Calculated properties

Crystal, Space group, Method, Elastic stiffness C11 [GPa], Elastic stiffness C12 [GPa], Elastic stiffness C13 [GPa], Elastic stiffness C22 [GPa], Elastic stiffness C23 [GPa], Elastic stiffness C33 [GPa]
Sc2Rh2Ga, Immm, r2SCAN, 211, 114, 109, 264, 60.5, 187